Computed values

compound  symmetry  functional  result
C4H8CrO5  C2/c  r²SCAN+U+rVV10  largest spin moment within a sphere 2.86 μB; best other order less best altermagnet -255 meV per magnetic atom
tetragonal HfTi2AgN  P4/mmm, No. 123  DFT-r2SCAN  largest spin moment within a sphere 0.33 μB
tetragonal La2Co2PdP4  P-4m2, No. 115  DFT-r2SCAN  largest spin moment within a sphere 0.99 μB
Mn2CoRu  Imm2  DFT-r2SCAN  largest spin moment within a sphere 3.52 μB